Computed values

## Ni adatom on freestanding monolayer 1T-PtSe2
HSE06 results
remark: such sites, shapes and spins missed their lab check
h_Ni above the outer atomic plane (q = +1): 1.28 Å
net Bader charge of Ni in the +1 charge state: 0.54 e
d_min(Ni–Se) in charge state 0: 2.29 Å
h_Ni above the outer atomic plane (q = 0): 0.95 Å
net Bader charge of Ni in the 0 charge state: 0.46 e
total magnetic moment (spin only) in charge state -1: 1 μ_B